Simulation summary

NiIr2 [Pnma] | DFT-r2SCAN | magnetization 0.33 T | spin polarization at the Fermi level -2 %
Fe3RuRh12 [P4/mmm] | DFT-r2SCAN | magnetization 0.21 T | spin polarization at the Fermi level -1 %
Sr4TiOsO8 [Cmmm] | DFT-r2SCAN | magnetization 0.12 T | spin polarization at the Fermi level -100 %
V6AuGa [C2/m] | DFT-r2SCAN | magnetization 0.060 T | spin polarization at the Fermi level 19 %
Ni3Rh4 [Immm] | DFT-r2SCAN | magnetization 0.78 T | spin polarization at the Fermi level -18 %
C14H20CoN18S2 [P-1] | r2SCAN+rVV10 | magnetization 0.062 T
Ba2Cu2NiF12 [P-1] | r2SCAN+U | magnetization 0.10 T
Ca4ZnCoSi4O14 [P-4] | r2SCAN+U | magnetization 0.11 T
RhPt6Au [C2/m] | DFT-r2SCAN | magnetization 0.33 T | spin polarization at the Fermi level -22 %
Cs3MoF8 [I-42m] | r2SCAN+U | magnetization 0.051 T
Cs3UBr6 [P21/c] | r2SCAN+U | magnetization 0.076 T
NiMnNp2S5 [Cmc21] | DFT-r2SCAN | magnetization 0.73 T | spin polarization at the Fermi level 100 %
BaSrCa2Pd [P4/mmm] | DFT-r2SCAN | magnetization 0.031 T | spin polarization at the Fermi level -42 %
Rb4Ag3F10 [I4/mmm] | DFT-r2SCAN | magnetization 0.026 T | spin polarization at the Fermi level -10 %
CsCaPuBr6 [P-31c] | r2SCAN+U | magnetization 0.15 T
Ba6PtSb2N [P21/c] | r2SCAN+rVV10 | magnetization 0.030 T | spin polarization at the Fermi level 52 %